{"formula": "elemental silicon", "case": "iron at an interstitial site, charge 0, spin 1, about Td symmetry, nucleus: Si with 4 Si at 2.36 Å, 5.94 Å from the atom with the most spin, mean of 12 alike", "xc": "DD-PBE0 on HSE06 geometries", "local spin population from Voronoi analysis [electrons]": 0.001}